Computed values

C₃H₇CdNO₆ (Pna2₁, No. 33) by r2SCAN meta-GGA => r2SCAN band gap without spin-orbit coupling 5.29 eV
Nb₅ZrBa₃O₁₂ (P4/nmm, No. 129) by r2SCAN meta-GGA => Nb–O nearest-neighbor distance 1.95 Å, Zr–O nearest-neighbor distance 2.02 Å, Ba–O nearest-neighbor distance 2.84 Å